DFT results

Within GW (G0W0@HSE06), LiNaS (space group P4/nmm) is found to have a theoretical band gap of 5.48 eV.
Within HSE, Rb2AgVCl6 (space group C2/m) is found to have a theoretical band gap of 2.57 eV.
Cs4IrO4 (space group C2/m) was studied in r2SCAN+rVV10, where its theoretical band gap equals 0.95 eV.
AgCuSiS3 (space group Cc) was studied in r2SCANh, where its theoretical band gap equals 2.16 eV.